Computed values

Task: estimate the r2SCAN+U, with HSE06's ε∞ result for Sc2MnO4 (Fd-3m).
Answer: max. Gamma-point phonon frequency (incl. LO/TO splitting) 684 1/cm